Simulation summary

When monoclinic HgNpO₈Te₂ (space group C2/m, No. 12) is calculated with r2SCAN+rVV10, the electrons per atom (filled shells, Te 5s) is 1.3, the band centre from the valence band top (filled shells, Te 5s) is -8.40 eV, the electrons per atom (filled shells, Te 5p) is 1.8, the band centre from the valence band top (filled shells, Te 5p) is -4.66 eV, the electrons per atom (filled shells, O 2p) is 4.7 and the band centre from the valence band top (filled shells, O 2p) is -3.19 eV.

When tetragonal PdPt₃Sn₄Sr₂ (space group P-4m2, No. 115) is calculated with r2SCAN, the electrons per atom (filled shells, Pd 4d) is 9.4, the band centre from the Fermi level (filled shells, Pd 4d) is -3.19 eV, the electrons per atom (filled shells, Pt 5d) is 9.1, the band centre from the Fermi level (filled shells, Pt 5d) is -3.47 eV, the electrons per atom (filled shells, Sn 5s) is 1.5 and the band centre from the Fermi level (filled shells, Sn 5s) is -7.72 eV.